Simulation summary

reaction Ru(tmm)(CO)3* → Ru(CH2C(CH)CH2)(CO)3* + H* on Ru(0001) precovered with 7.5 NH per nm², 1.59 nm² cell, tmm: trimethylenemethane / RPBE//rev-vdW-DF2 / E_a,app (from the gas-phase reactant) 0.82 eV / coverage-induced shift of the transition-state energy from its clean-surface value, both relative to the gas phase 1.30 eV
N₂H₄* → NH₂NH* + H* on Mo(110) precovered with 10.7 O/nm², supercell area of 1.12 nm² / RPBE//rev-vdW-DF2 (remark: the layer has a lower arrangement that the search missed; the barrier may be too high, as the path starts above the reactants' lowest state; any barrier to entering the layer is left out) / E_a,app (from the gas-phase reactant) 0.24 eV